DFT results

According to r2SCAN+rVV10, a Sb atom (in C4H11N2Sb; bonded to 2 N, and to O of the surface) of the adsorbed product of the step O-Sb(NMe2)2* + H → O-Sb(NMe2)(NMeCH2)* + H2 (earlier: Sb(NMe2)3 binds at O-H and loses NMe2 as HNMe2) on α-cristobalite SiO2(101) surface with 4.9 single silanol groups per nm² (coverage 0.61 per nm²) (remark: the product may have lower forms) has a shortest Sb–N bond length of 2.03 angstrom, a max. Sb-N bond distance of 2.11 angstrom, a length of the Sb-O bond to the substrate of 1.97 angstrom and a height above the topmost non-hydrogen atom of the adsorbate-free surface of 1.4 angstrom.